DFT results

Formula & Symmetry & Method & Highest phonon frequency at q = 0 for the cell used in the calculation [cm⁻¹] & Enthalpy of mixing ΔH$_{mix}$ from the I$\bar{4}$m2 end members BaAgAlGe$_2$ and BaAgCdGe$_2$ [meV/atom] \\
\hline
Ba$_3$Ag$_3$Al$_2$CdGe$_6$ & F222 & PET-OMAD-S (machine-learned potential) & 253.8 & -8.008 \\